Computed values

We ran DFT (PBEsol) on the band of the bend of OH bonded to Hf and Si (mixed with the Si-O stretch of O bonded to Hf and Si; 2 modes per cell) at the reacting site after the step O-HfCl3* + NH3 → O-HfCl2(NH2)* + HCl (earlier: HfCl4 binds at O-H and loses Cl as HCl) on hydroxylated (101) face of α-cristobalite SiO2 with 4.9 OH nm⁻² present as single silanols (A_cell = 1.6 nm²) (remark: not checked against measurements; the product may have lower forms; rough, from few k-points) and found that its IR band intensity per simulation cell (sum over both field directions parallel to the surface) is 440 km/mol.
We ran r2SCAN meta-GGA on an O atom (bonded to 2 In and 1 Ga; 2.93 Å from the defect) at an O vacancy (charge 0; the missing O was bonded to 2 Ga and 1 Zn; nearest metals Zn at 1.4 Å, Ga at 1.7 Å, Ga at 2.8 Å, Ga at 3.6 Å and In at 3.7 Å) in a-InGaZnO4 (low density, 5.24 g/cc) (remark: such values missed their lab check; a learned potential made the glass; the sign means little, as η is near 1) and found that its ¹⁷O quadrupole coupling constant (C_Q) is -3.23 MHz and its quadrupolar asymmetry parameter η_Q is 0.97.